Relaxed structures from a DFT study of the ligand transfer F* + SiBr4 → Br* + SiFBr3, which hands Br to a top Al atom (originally bonded to 2 O and 2 F) on fluorinated α-Al2O3(0001), with 10.2 F per nm²

They can include metastable forms and reference structures, such as a clean host or a free molecule. Learned potentials proposed many of the starting structures, and made any amorphous part.

A slab (Al56Br4F28O70Si), relaxed in r2SCAN+rVV10 with the first 42 atoms held:
159
Lattice="12.5758 0 0 -6.2879 10.891 0 0 0 30" pbc="T T F"
F 8.126 1.446 6.001
F 3.639 3.002 6.001
F -0.848 4.56 6
F 7.23 6.113 6.001
F 2.74 7.672 6
F -1.755 9.225 6
F 6.331 10.783 6
Al 0.031 0.167 7.603
Al 8.114 1.724 7.604
Al 3.624 3.28 7.603
Al -0.867 4.836 7.604
Al 7.217 6.391 7.604
Al 2.726 7.947 7.604
Al -1.766 9.503 7.603
F 8.436 0.029 8.319
F 3.944 1.584 8.319
F -0.547 3.14 8.318
F 7.538 4.697 8.318
F 3.046 6.253 8.318
F -1.445 7.808 8.318
F 6.639 9.364 8.318
O 11.106 0.622 8.385
O 1.325 1.072 8.357
O 6.614 2.178 8.385
O 9.409 2.628 8.357
O 2.123 3.734 8.385
O 4.918 4.184 8.357
O -2.368 5.29 8.385
O 0.427 5.74 8.357
O 5.716 6.846 8.385
O -4.065 7.295 8.357
O 1.225 8.402 8.385
O 4.02 8.852 8.357
O -3.267 9.957 8.384
O -0.472 10.407 8.357
Al 5.508 1.033 9.221
Al 1.017 2.589 9.221
Al 9.102 4.145 9.221
Al 4.61 5.701 9.221
Al 0.118 7.257 9.221
Al -4.372 8.813 9.221
Al 3.712 10.369 9.221
Al 2.662 0.469 9.541
Al 10.747 2.025 9.541
Al 6.256 3.582 9.542
Al 1.764 5.138 9.542
Al -2.727 6.693 9.543
Al 5.358 8.249 9.542
Al 0.865 9.805 9.542
O 4.289 0.108 10.47
O 6.812 0.524 10.486
O 9.61 0.9 10.466
O -0.203 1.666 10.468
O 2.321 2.082 10.486
O 5.117 2.455 10.463
O 7.882 3.223 10.466
O 10.406 3.639 10.489
O 0.626 4.012 10.466
O 3.39 4.779 10.464
O 5.916 5.194 10.487
O 8.713 5.568 10.469
O -1.102 6.334 10.47
O 1.423 6.75 10.487
O 4.221 7.124 10.466
O 6.986 7.889 10.47
O -3.068 8.305 10.492
O -0.272 8.679 10.47
O 2.493 9.445 10.468
O 5.017 9.861 10.488
O -4.761 10.234 10.468
Al 0.016 0.01 11.295
Al 8.097 1.566 11.29
Al 3.607 3.123 11.289
Al -0.883 4.678 11.297
Al 7.202 6.233 11.298
Al 2.71 7.789 11.294
Al -1.782 9.344 11.303
Al 5.373 1.028 11.818
Al 0.883 2.586 11.819
Al 8.97 4.143 11.821
Al 4.479 5.701 11.818
Al -0.015 7.255 11.822
Al -4.503 8.809 11.825
Al 3.58 10.365 11.82
O 8.356 0.137 12.649
O 11.153 0.515 12.628
O 1.102 0.931 12.647
O 3.86 1.694 12.646
O 6.661 2.067 12.617
O 9.188 2.484 12.645
O 2.167 3.629 12.624
O 4.692 4.044 12.638
O -2.323 5.185 12.636
O 0.201 5.598 12.649
O 2.967 6.364 12.646
O 5.766 6.739 12.629
O 1.272 8.295 12.628
O 3.799 8.708 12.649
O -3.217 9.85 12.637
O -0.628 3.253 12.651
O 7.459 4.808 12.651
O 8.292 7.152 12.659
O -1.525 7.92 12.662
O 6.56 9.474 12.651
O -0.695 10.264 12.655
Al 2.726 0.571 13.583
Al 10.813 2.125 13.578
Al 6.314 3.679 13.571
Al 1.83 5.24 13.574
Al -2.66 6.797 13.592
Al 5.425 8.349 13.582
Al 0.933 9.903 13.58
Al 12.46 0.007 13.889
Al 7.967 1.557 13.879
Al 3.471 3.121 13.88
Al -1.016 4.675 13.894
Al 7.07 6.227 13.895
Al 2.581 7.786 13.887
Al -1.913 9.345 13.906
O 6.861 0.419 14.733
O 2.368 1.981 14.732
O 7.65 3.071 14.74
O 10.45 3.532 14.733
O 5.957 5.087 14.729
O 1.472 6.644 14.722
O 5.063 9.757 14.734
F 9.533 1.013 14.8
O -0.423 1.523 14.761
F 5.046 2.583 14.758
F 0.549 4.125 14.804
O 3.169 4.635 14.755
F 8.63 5.666 14.833
O -1.319 6.191 14.772
F 4.145 7.236 14.804
O 6.765 7.744 14.764
O -3.026 8.204 14.752
F -0.349 8.788 14.82
O 2.273 9.301 14.76
F -4.832 10.354 14.79
O -2.212 10.867 14.773
Al 5.368 0.902 15.505
Al 0.868 2.43 15.518
Al 8.94 3.958 15.507
Al 4.46 5.537 15.516
Al -0.018 7.092 15.523
Al -4.53 8.659 15.531
Al 3.563 10.21 15.517
F 5.378 1.369 17.067
F 0.85 2.7 17.122
F 8.873 4.069 17.13
F 4.445 5.806 17.121
F 0.073 7.326 17.132
F -4.644 9.007 17.117
F 3.542 10.483 17.121
Br -2.854 6.462 18.511
Br -1.63 9.871 18.562
Si -1.994 8.058 19.757
Br -0.111 7.366 20.628
Br -3.417 8.553 21.346

A slab (Al56Br4F28O70Si), relaxed in r2SCAN+rVV10 with the first 42 atoms held:
159
Lattice="12.5758 0 0 -6.2879 10.891 0 0 0 30" pbc="T T F"
F 8.126 1.446 6.001
F 3.639 3.002 6.001
F -0.848 4.56 6
F 7.23 6.113 6.001
F 2.74 7.672 6
F -1.755 9.225 6
F 6.331 10.783 6
Al 0.031 0.167 7.603
Al 8.114 1.724 7.604
Al 3.624 3.28 7.603
Al -0.867 4.836 7.604
Al 7.217 6.391 7.604
Al 2.726 7.947 7.604
Al -1.766 9.503 7.603
F 8.436 0.029 8.319
F 3.944 1.584 8.319
F -0.547 3.14 8.318
F 7.538 4.697 8.318
F 3.046 6.253 8.318
F -1.445 7.808 8.318
F 6.639 9.364 8.318
O 11.106 0.622 8.385
O 1.325 1.072 8.357
O 6.614 2.178 8.385
O 9.409 2.628 8.357
O 2.123 3.734 8.385
O 4.918 4.184 8.357
O -2.368 5.29 8.385
O 0.427 5.74 8.357
O 5.716 6.846 8.385
O -4.065 7.295 8.357
O 1.225 8.402 8.385
O 4.02 8.852 8.357
O -3.267 9.957 8.384
O -0.472 10.407 8.357
Al 5.508 1.033 9.221
Al 1.017 2.589 9.221
Al 9.102 4.145 9.221
Al 4.61 5.701 9.221
Al 0.118 7.257 9.221
Al -4.372 8.813 9.221
Al 3.712 10.369 9.221
Al 2.664 0.47 9.543
Al 10.745 2.025 9.544
Al 6.256 3.582 9.542
Al 1.765 5.138 9.54
Al -2.728 6.693 9.543
Al 5.358 8.25 9.542
Al 0.865 9.806 9.543
O 4.291 0.106 10.47
O 6.814 0.522 10.49
O 9.607 0.899 10.472
O -0.203 1.664 10.468
O 2.321 2.083 10.484
O 5.12 2.454 10.463
O 7.883 3.223 10.467
O 10.407 3.636 10.486
O 0.627 4.011 10.464
O 3.388 4.782 10.459
O 5.917 5.197 10.483
O 8.712 5.568 10.467
O -1.101 6.335 10.467
O 1.422 6.751 10.488
O 4.221 7.126 10.466
O 6.985 7.891 10.469
O -3.067 8.306 10.491
O -0.271 8.68 10.47
O 2.492 9.446 10.471
O 5.017 9.861 10.489
O -4.76 10.235 10.47
Al 0.015 0.009 11.296
Al 8.094 1.568 11.303
Al 3.61 3.125 11.289
Al -0.884 4.676 11.288
Al 7.201 6.232 11.296
Al 2.71 7.79 11.294
Al -1.78 9.344 11.3
Al 5.377 1.031 11.825
Al 0.889 2.583 11.819
Al 8.962 4.139 11.822
Al 4.479 5.702 11.814
Al -0.011 7.255 11.821
Al -4.504 8.811 11.822
Al 3.575 10.367 11.823
O 11.152 0.512 12.632
O 3.856 1.69 12.631
O 6.676 2.066 12.616
O -0.624 3.247 12.648
O 2.171 3.625 12.625
O 4.69 4.054 12.622
O -2.323 5.179 12.622
O 0.205 5.595 12.646
O 2.968 6.367 12.644
O 5.764 6.742 12.628
O 1.269 8.298 12.635
O -3.217 9.85 12.64
O 8.355 0.138 12.669
O 1.103 0.927 12.651
O 9.189 2.484 12.653
O 7.452 4.804 12.656
O 8.289 7.153 12.65
O -1.522 7.92 12.654
O 3.796 8.712 12.654
O 6.56 9.474 12.656
O -0.693 10.265 12.667
Al 2.739 0.574 13.585
Al 10.813 2.123 13.575
Al 6.3 3.67 13.592
Al 1.84 5.232 13.566
Al -2.661 6.792 13.571
Al 5.422 8.348 13.583
Al 0.929 9.912 13.596
Al 12.461 0.006 13.889
Al 7.956 1.566 13.902
Al 3.493 3.115 13.882
Al -1.013 4.664 13.876
Al 7.065 6.226 13.888
Al 2.579 7.787 13.886
Al -1.91 9.344 13.901
F 5.087 2.596 14.648
O 2.376 1.979 14.729
O 10.46 3.528 14.729
O 5.96 5.096 14.738
O -1.332 6.175 14.748
O 1.479 6.635 14.723
O -3.017 8.196 14.738
O 5.062 9.758 14.741
O 6.846 0.436 14.768
F 9.53 1.01 14.819
O -0.42 1.521 14.762
O 7.67 3.086 14.768
F 0.55 4.122 14.808
O 3.172 4.63 14.754
F 8.635 5.684 14.805
F 4.143 7.236 14.802
O 6.765 7.745 14.764
F -0.348 8.754 14.828
O 2.265 9.296 14.773
F -4.839 10.348 14.812
O -2.21 10.856 14.789
Al 0.877 2.429 15.51
Al 8.963 3.996 15.501
Al 4.458 5.532 15.519
Al -0.025 7.046 15.499
Al -4.518 8.655 15.51
Al 3.559 10.209 15.516
Al 5.355 0.832 15.644
F 5.014 1.827 16.926
F 0.851 2.668 17.122
F 8.995 4.277 17.111
F 4.427 5.831 17.121
F -0.032 7.122 17.128
F -4.512 8.925 17.119
F 3.52 10.456 17.13
Br -0.394 10.001 17.663
Br 7.687 2.079 18.722
Si 6.283 0.554 19.381
Br 4.392 1.367 20.073
Br 0.895 10.166 20.903

A slab (Al56Br4F28O70Si), relaxed in r2SCAN+rVV10 with the first 42 atoms held:
159
Lattice="12.5758 0 0 -6.2879 10.891 0 0 0 30" pbc="T T F"
F 8.126 1.446 6.001
F 3.639 3.002 6.001
F -0.848 4.56 6
F 7.23 6.113 6.001
F 2.74 7.672 6
F -1.755 9.225 6
F 6.331 10.783 6
Al 0.031 0.167 7.603
Al 8.114 1.724 7.604
Al 3.624 3.28 7.603
Al -0.867 4.836 7.604
Al 7.217 6.391 7.604
Al 2.726 7.947 7.604
Al -1.766 9.503 7.603
F 8.436 0.029 8.319
F 3.944 1.584 8.319
F -0.547 3.14 8.318
F 7.538 4.697 8.318
F 3.046 6.253 8.318
F -1.445 7.808 8.318
F 6.639 9.364 8.318
O 11.106 0.622 8.385
O 1.325 1.072 8.357
O 6.614 2.178 8.385
O 9.409 2.628 8.357
O 2.123 3.734 8.385
O 4.918 4.184 8.357
O -2.368 5.29 8.385
O 0.427 5.74 8.357
O 5.716 6.846 8.385
O -4.065 7.295 8.357
O 1.225 8.402 8.385
O 4.02 8.852 8.357
O -3.267 9.957 8.384
O -0.472 10.407 8.357
Al 5.508 1.033 9.221
Al 1.017 2.589 9.221
Al 9.102 4.145 9.221
Al 4.61 5.701 9.221
Al 0.118 7.257 9.221
Al -4.372 8.813 9.221
Al 3.712 10.369 9.221
Al 2.661 0.469 9.543
Al 10.747 2.026 9.542
Al 6.256 3.581 9.542
Al 1.763 5.137 9.542
Al -2.727 6.693 9.543
Al 5.357 8.25 9.542
Al 0.867 9.805 9.543
O 4.288 0.109 10.469
O 6.812 0.527 10.485
O 9.61 0.899 10.463
O -0.2 1.667 10.466
O 2.322 2.081 10.486
O 5.118 2.456 10.466
O 7.88 3.225 10.461
O 10.408 3.64 10.483
O 0.627 4.012 10.468
O 3.39 4.777 10.467
O 5.914 5.195 10.489
O 8.712 5.569 10.468
O -1.1 6.333 10.469
O 1.424 6.749 10.489
O 4.221 7.123 10.468
O 6.984 7.889 10.471
O -3.068 8.306 10.49
O -0.27 8.678 10.469
O 2.494 9.442 10.468
O 5.018 9.858 10.487
O -4.764 10.234 10.47
Al 0.01 0.011 11.299
Al 8.1 1.569 11.291
Al 3.606 3.12 11.291
Al -0.884 4.675 11.297
Al 7.201 6.234 11.296
Al 2.712 7.789 11.294
Al -1.782 9.346 11.295
Al 5.38 1.028 11.821
Al 0.878 2.583 11.823
Al 8.968 4.143 11.817
Al 4.48 5.698 11.82
Al -0.014 7.254 11.82
Al -4.509 8.811 11.822
Al 3.58 10.367 11.823
O 8.35 0.133 12.634
O 11.167 0.514 12.611
O 3.866 1.693 12.649
O 6.664 2.07 12.625
O 9.183 2.496 12.627
O 2.168 3.623 12.626
O 4.696 4.04 12.649
O -2.323 5.184 12.63
O 2.967 6.362 12.649
O 5.761 6.741 12.635
O 1.272 8.293 12.635
O -3.22 9.849 12.634
O -0.694 10.26 12.649
O 1.107 0.928 12.652
O -0.633 3.247 12.657
O 7.456 4.81 12.651
O 0.203 5.595 12.651
O 8.287 7.155 12.656
O -1.524 7.916 12.655
O 3.796 8.709 12.655
O 6.559 9.473 12.665
Al 2.731 0.569 13.577
Al 10.792 2.112 13.593
Al 6.327 3.675 13.576
Al 1.829 5.235 13.571
Al -2.662 6.791 13.581
Al 5.416 8.358 13.591
Al 0.943 9.907 13.582
Al 12.449 0.012 13.894
Al 7.985 1.557 13.885
Al 3.479 3.111 13.882
Al -1.019 4.667 13.891
Al 7.066 6.23 13.89
Al 2.578 7.785 13.889
Al -1.908 9.342 13.888
O 6.864 0.42 14.721
F 9.578 1.036 14.671
O 2.375 1.974 14.735
O 10.451 3.538 14.741
O 5.962 5.084 14.739
O 1.474 6.638 14.735
O -3.017 8.201 14.739
O -0.415 1.527 14.765
F 5.045 2.561 14.8
O 7.661 3.073 14.758
F 0.548 4.123 14.816
O 3.162 4.624 14.753
F 8.63 5.679 14.812
O -1.32 6.187 14.766
F 4.147 7.223 14.799
O 6.755 7.744 14.772
F -0.348 8.79 14.811
O 2.277 9.287 14.783
O 5.05 9.778 14.752
F -4.842 10.347 14.819
O -2.212 10.859 14.764
Al 5.377 0.863 15.533
Al 0.875 2.432 15.508
Al 8.948 3.974 15.521
Al 4.453 5.528 15.497
Al -0.027 7.099 15.509
Al -4.521 8.654 15.503
Al 3.557 10.142 15.634
F 9.378 0.157 16.941
F 0.881 2.675 17.125
F 8.921 4.254 17.127
F 4.384 5.749 17.113
F -0.03 7.366 17.119
F 4.178 8.805 17.054
F -4.553 8.878 17.121
Br 5.383 1.168 17.729
Br 12.055 0.082 18.554
Si 4.594 9.144 18.631
Br 5.8 7.488 19.315
Br 2.718 9.295 19.696

A slab (Al56Br4F28O70Si), relaxed in r2SCAN+rVV10 with the first 42 atoms held:
159
Lattice="12.5758 0 0 -6.2879 10.891 0 0 0 30" pbc="T T F"
F 8.126 1.446 6.001
F 3.639 3.002 6.001
F -0.848 4.56 6
F 7.23 6.113 6.001
F 2.74 7.672 6
F -1.755 9.225 6
F 6.331 10.783 6
Al 0.031 0.167 7.603
Al 8.114 1.724 7.604
Al 3.624 3.28 7.603
Al -0.867 4.836 7.604
Al 7.217 6.391 7.604
Al 2.726 7.947 7.604
Al -1.766 9.503 7.603
F 8.436 0.029 8.319
F 3.944 1.584 8.319
F -0.547 3.14 8.318
F 7.538 4.697 8.318
F 3.046 6.253 8.318
F -1.445 7.808 8.318
F 6.639 9.364 8.318
O 11.106 0.622 8.385
O 1.325 1.072 8.357
O 6.614 2.178 8.385
O 9.409 2.628 8.357
O 2.123 3.734 8.385
O 4.918 4.184 8.357
O -2.368 5.29 8.385
O 0.427 5.74 8.357
O 5.716 6.846 8.385
O -4.065 7.295 8.357
O 1.225 8.402 8.385
O 4.02 8.852 8.357
O -3.267 9.957 8.384
O -0.472 10.407 8.357
Al 5.508 1.033 9.221
Al 1.017 2.589 9.221
Al 9.102 4.145 9.221
Al 4.61 5.701 9.221
Al 0.118 7.257 9.221
Al -4.372 8.813 9.221
Al 3.712 10.369 9.221
Al 2.662 0.47 9.542
Al 10.747 2.026 9.542
Al 6.255 3.581 9.543
Al 1.764 5.137 9.543
Al -2.727 6.693 9.543
Al 5.358 8.249 9.544
Al 0.866 9.805 9.543
O 4.289 0.11 10.466
O 6.814 0.525 10.485
O 9.61 0.9 10.466
O -0.204 1.667 10.467
O 2.321 2.083 10.487
O 5.118 2.456 10.466
O 7.882 3.222 10.466
O 10.406 3.638 10.488
O 0.626 4.012 10.467
O 3.39 4.778 10.468
O 5.915 5.194 10.488
O 8.712 5.567 10.467
O -1.101 6.333 10.468
O 1.424 6.749 10.488
O 4.221 7.123 10.468
O 6.984 7.888 10.469
O -3.067 8.304 10.487
O -0.271 8.679 10.466
O 2.493 9.445 10.469
O 5.017 9.861 10.488
O -4.763 10.235 10.466
Al 0.015 0.011 11.295
Al 8.098 1.566 11.293
Al 3.607 3.122 11.295
Al -0.884 4.678 11.296
Al 7.202 6.233 11.297
Al 2.71 7.789 11.297
Al -1.782 9.345 11.294
Al 5.373 1.03 11.82
Al 0.883 2.587 11.82
Al 8.969 4.142 11.821
Al 4.478 5.699 11.821
Al -0.014 7.253 11.821
Al -4.504 8.81 11.822
Al 3.58 10.364 11.821
O 11.152 0.515 12.63
O 1.1 0.932 12.646
O 3.861 1.696 12.65
O 6.662 2.069 12.622
O 9.188 2.484 12.648
O 2.169 3.627 12.629
O 4.694 4.042 12.648
O 7.457 4.808 12.65
O -2.322 5.184 12.63
O 0.205 5.596 12.649
O 5.764 6.739 12.633
O 1.272 8.294 12.629
O 6.56 9.474 12.65
O -3.216 9.853 12.622
O -0.694 10.264 12.646
O 8.356 0.138 12.652
O -0.629 3.251 12.653
O 2.966 6.363 12.653
O 8.289 7.152 12.652
O -1.524 7.92 12.651
O 3.798 8.708 12.652
Al 2.724 0.569 13.582
Al 10.811 2.125 13.582
Al 6.319 3.68 13.575
Al 1.83 5.237 13.581
Al -2.66 6.798 13.582
Al 5.427 8.35 13.582
Al 0.93 9.904 13.579
Al 12.461 0.007 13.889
Al 7.964 1.558 13.885
Al 3.474 3.116 13.89
Al -1.018 4.675 13.89
Al 7.071 6.228 13.894
Al 2.578 7.785 13.891
Al -1.912 9.348 13.886
O 6.854 0.421 14.729
O 2.364 1.979 14.735
O 7.656 3.075 14.747
O 10.45 3.535 14.737
O 5.96 5.086 14.735
O 1.467 6.645 14.734
O -3.025 8.213 14.725
O 5.065 9.756 14.734
F 9.53 1.012 14.809
O -0.425 1.521 14.765
F 5.043 2.567 14.79
F 0.548 4.124 14.805
O 3.17 4.633 14.764
F 8.632 5.67 14.812
O -1.319 6.193 14.757
F 4.143 7.233 14.811
O 6.769 7.743 14.769
F -0.349 8.792 14.806
O 2.271 9.301 14.762
F -4.829 10.355 14.778
O -2.213 10.865 14.757
Al 5.362 0.87 15.539
Al 0.865 2.43 15.518
Al 8.942 3.975 15.511
Al 4.462 5.539 15.519
Al -0.032 7.098 15.518
Al -4.516 8.652 15.528
Al 3.564 10.206 15.516
F 0.846 2.713 17.123
F 8.873 4.115 17.133
F 4.45 5.803 17.127
F -0.012 7.358 17.128
F -4.63 9.071 17.101
F 3.546 10.444 17.127
F -2.938 6.837 17.179
Br 5.356 1.21 17.726
Si -2.96 6.764 18.779
Br 7.551 6.34 19.332
Br -1.58 5.192 19.384
Br -2.299 8.701 19.524
